Computed values

* AuBi₂Rb in Cmcm, #63: r2SCAN+rVV10 volume 35 A^3/atom
* PtTe₂ in P3̄m1, #164: r2SCAN+D4 calculated minimum vertical gap of the isolated monolayer minus its band gap 0.53 eV, depth of the highest occupied state below the vacuum level in an isolated layer 4.88 eV, ΔE_vac across an isolated layer 0.00 eV, calculated ΔE_g (free-standing 1L − bulk) 0.81 eV, net magnetic moment per unit area of a freestanding monolayer 0 μB per nm²